{"compound": "hydroxylated α-Al₂O₃ (0001) facet with bridge-bonded OH at a surface concentration of 15.3/nm²", "system": "C atom (in a molecule with no bond to the surface; bonded to 3 H and C) of intact adsorbed BuOH, coverage 0.73 per nm²", "method": "PBEsol ΔSCF on r2SCAN+rVV10 geometries", "C 1s binding energy (referenced to the vacuum level of the adsorbate-free surface, calibrated to one measured line) [eV]": 289.67}
{"compound": "α-cristobalite SiO2(101) with 4.9 single silanols per nm²", "system": "C atom (in C2H6GaO3; bonded to 3 H and O) of the adsorbed product of the step O-GaMe2* + O3 → O-GaMe(OOOMe)* (earlier: GaMe3 binds at O-H and loses Me as CH4), coverage 0.61 per nm²", "method": "PBEsol ΔSCF on r2SCAN+rVV10 geometries", "remark": "its lab check passed, but had no case like this; the product may have lower forms", "C 1s binding energy (referenced to the vacuum level of the adsorbate-free surface, calibrated to one measured line) [eV]": 291.44}
{"compound": "Ru(0001)-(2×2) with 0.25 ML of O in hcp sites", "system": "C atom (in CH3; bonded to 3 H, and to Ru of the surface) of reacted Hf(MeCp)2Me(OMe) (split into C13H17HfO (on O) and CH3 (on Ru)), coverage 0.57 per nm²", "method": "r2SCAN ΔSCF on r2SCAN+rVV10 geometries", "remark": "its lab check passed, but had no case like this; other products may be lower", "E_B(C 1s) (E_F = 0, calibrated to one experimental line) [eV]": 282.56}
{"compound": "clean NiSi(010) slab (Miller indices referred to the Pnma cell with b shortest)", "system": "C atom (bonded to H, C and N, and to Ni of the surface) of intact adsorbed pyrrole, coverage 0.89 per nm²", "method": "RPBE ΔSCF on r2SCAN+rVV10 geometries", "remark": "its lab check passed, but had no case like this; the thin slab distorts; the surface is metastable, as it has a lower form", "E_B(C 1s) (E_F = 0, calibrated to one experimental line) [eV]": 285.42}
{"compound": "bare β-Si3N4(0001)", "system": "C atom (bonded to 3 H and N; one of 4 alike) of intact adsorbed W(NtBu)2(NMe2)2, coverage 0.67 per nm²", "method": "r2SCAN ΔSCF on r2SCAN+rVV10 geometries", "remark": "its lab check passed, but had no case like this; the surface is metastable, as it has a lower form; partly dissociated, with a bond stretched by over 18%", "C 1s binding energy (referenced to the vacuum level of the adsorbate-free surface, calibrated to one measured line) [eV]": 291.04}
{"compound": "bare Si0.5Ge0.5(100), with buckled dimers (p(2×2))", "system": "C atom (bonded to 3 C and Ru) of intact adsorbed Ru(EtCp)2, coverage 0.82 per nm²", "method": "r2SCAN ΔSCF on r2SCAN+rVV10 geometries", "remark": "its lab check passed, but had no case like this; one random arrangement of the alloy; partly dissociated, with a bond stretched by over 18%; less sure, as electrons probably drifted into a level that the hole pulls down", "C 1s binding energy (referenced to the vacuum level of the adsorbate-free surface, calibrated to one measured line) [eV]": 290.07}
{"compound": "bare TiO₂ anatase (101) surface", "system": "C atom (bonded to 3 H and Ga; one of 3 alike) of intact adsorbed GaMe3, coverage 0.86 per nm²", "method": "HSE06 ΔSCF on r2SCAN+rVV10 geometries", "remark": "its lab check passed, but had no case like this", "C 1s binding energy (referenced to the vacuum level of the adsorbate-free surface, calibrated to one measured line) [eV]": 288.38}
{"compound": "monoclinic HfO₂(1̄11) hydroxylated to 2.3 bridged and 2.3 terminal OH groups/nm²", "system": "C atom (in C6H15O3Ti; bonded to 3 H and C; one of 4 alike) of the adsorbed product of the step O-Ti(OiPr)3* + H2O → O-Ti(OH)(OiPr)2* + iPrOH (earlier: Ti(OiPr)4 binds at O-H and loses OiPr as iPrOH), coverage 0.76 per nm²", "method": "r2SCAN ΔSCF on r2SCAN+rVV10 geometries", "remark": "its lab check passed, but had no case like this; the product may have lower forms", "C 1s binding energy (referenced to the vacuum level of the adsorbate-free surface, calibrated to one measured line) [eV]": 289.77}